Within r²SCAN+rVV10, tetragonal (P42/nmc) ZrO2 with Tb on 6.25% of the cation sites and compensating vacancies on 1.56% of the O sites (stress-free, one quasi-random Zr30Tb2O63 cell) is found to have a mean Bader charge on Tb atoms of 2.22 e, a mean Bader charge on Zr atoms of 2.69 e and a mean Bader charge on O atoms of -1.35 e.